Computed values

[HSE06 ΔSCF on r2SCAN+rVV10 geometries] bare GaN(10-10), surface Ga atom (bonded to 3 N, and to C of the adsorbate; 0.1 Å above the adsorbate-free surface's top heavy atom; one of 2 alike) beside reacted AlEt3 (split into C2H5Al (on Ga and N) and 2 × C2H5 (on Ga)), coverage 1.01 per nm² (remark: its lab check passed, but had no case like this; its calibration, in a metal, may not carry over; other products may be lower): Ga 2p3/2 binding energy (referenced to the vacuum level of the adsorbate-free surface, calibrated to one measured line) = 1121.49 eV
[rev-vdW-DF2] bare Mo(110) surface, band of the in-plane vibration of H bonded to three Mo (mixed with the up-and-down vibration of H bonded to three Mo; the 3rd highest in wavenumber of 3 such; 2 modes per cell) at the reacting site before the step SiH2* → SiH* + H* (earlier: SiH4 dissociates at its bond to H, then the fragment gives H to the face), A_cell = 1.1 nm² (remark: not checked against measurements): out-of-plane IR intensity per cell = 0.2 km/mol
[hybrid DFT (HSE06)] a P vacancy near the interface of Al2O3 on In-terminated InP(001), 7.9 Å into the InP from interface 2, the lower cation-terminated (001) face of InP against Al2O3, at a site bonded to 4 In (remark: one site in one model): total spin moment in charge state -1 = 0.00 Bohr magnetons, shortest In-In distance across the vacancy in charge state -1 = 3.08 Å
[r2SCAN on r2SCAN+rVV10 geometries] hydroxylated SnO2(110) surface of rutile carrying 4.7 terminal plus 4.7 bridging OH per nm², surface O atom (bonded to 2 Sn, and to Sn of the adsorbate; 0.7 Å below the adsorbate-free surface's top heavy atom) beside the adsorbed product of the step O-H* + O-Sn(NMe2)3* → (O)2Sn(NMe2)2* + HNMe2 (earlier: Sn(NMe2)4 binds at O-H and loses NMe2 as HNMe2), θ = 0.78 nm⁻² (remark: the product may have lower forms): Q_Bader of O (ground state) = -1.29 e, q_Bader(O) with the core hole (hole charge included) = -0.80 e
[PBEsol on HSE06 geometries] cubic Y2O3 [Ia-3], Al on Y's site next to Si on Y's site, charge 0, spin 1/2, on the Y site with 6 O at a mean 2.28 Å and the Y site with 6 O at a mean 2.28 Å, about C1 symmetry, nucleus: Al with 5 O at 1.84 to 2.08 Å, part of the defect, 5.55 Å from the atom with the most spin (remark: this charge is never the stable one; the sign means little, as η is near 1): aluminum-27 nuclear quadrupole coupling eQV_zz/h = -8.56 MHz
[DD-PBE0] O vacancy in amorphous In-Ga-Sn-Zn oxide (In:Ga:Sn:Zn = 2:1:1:2) (remark: a learned potential made the glass; not checked against measurements; only 11 of 24 sites gave a value; in r2SCAN it would probably ionise first at most sites; a larger cell would probably lower r2SCAN's barrier at most sites): site-to-site standard deviation of the minimum single-hop vacancy migration barrier, q = 0 = 0.85 eV
[ωB97M-V//ωB97X-D3(BJ)] gas-phase protolysis Mo(CH2CHCH2)Cp(CO)2 + H2O2 → Mo(OOH)Cp(CO)2 + CH3CHCH2 (remark: this method missed its lab check on activation energies; part of the path wasn't followed, so the barrier may be higher): singlet TS enthalpy relative to isolated reactants (T = 298 K) = 89.9 kJ mol⁻¹
[r2SCAN with HSE06 band edges] ordered AlSb0.125As0.875 [F-43m], titanium-on-aluminum substitution, ordered alloy, 16e, As×4 at 2.48 Å on average (remark: such peaks were too low in GaN; this method missed its lab check on levels): peak photon energy emitted if electron capture by the +1 charge state is radiative = 0.82 eV
[DFT (r2SCAN)] baddeleyite-type HfO2, defect pair of a scandium-on-hafnium substitution and an yttrium-on-hafnium substitution, charge state 0: Bader partial charge q on one hafnium atom lying 4.4 Å from the defect center = 2.65 e, Bader partial charge q on one oxygen atom lying 4.7 Å from the defect center = -1.33 e
[DFT (r2SCAN)] amorphous In-Ga-Zn oxide (In:Ga:Zn = 4:1:1), O atom (bonded to 3 In and 1 Zn; 2.68 Å from the defect) at an O vacancy holding one H (charge -1; as H on metal; the missing O was bonded to 3 In; nearest metals In at 2.0 Å, In at 2.1 Å, In at 2.3 Å, In at 3.1 Å and In at 3.3 Å) (remark: such values missed their lab check; a learned potential made the glass; metals trap two of the electrons, and in HSE06 such forms are almost never as stable as charge +1; includes a lasting rearrangement of the glass): ¹⁷O quadrupole coupling C_Q (eQV_zz/h) = -2.07 MHz, asymmetry parameter η of the electric field gradient tensor = 0.72
[RPBE-D3//r2SCAN+rVV10] MoO2Cl2 on AlN(0001) with 75% of top Al sites capped by OH and 25% by H2O, 1.00 intact molecules per nm² (remark: not checked against measurements; the slab has an unscreened polarization field; the surface is metastable, as it has a lower form): adsorption energy (negative if bound) = -0.56 eV
[CCSD(T)//ωB97X-D3(BJ)] gas-phase dissociative electron attachment e⁻ + Ti(NMe2)(OH)3 → Ti(NMe2)(OH)2 + OH⁻ (remark: not checked against measurements): thermochemical reaction threshold ΔE(0 K) = 2.92 eV